ordered CuIn$_{0.5}$Ga$_{0.5}$Se$_{2}$ [I-4] was studied in hybrid DFT (HSE06), where its computed E$_{g}$^dir equals 1.12 eV.

Within DFT (PBE), PdPt$_{4}$Ga$_{2}$Al [Pbam] is found to have a volume of 15.1 Å3/atom.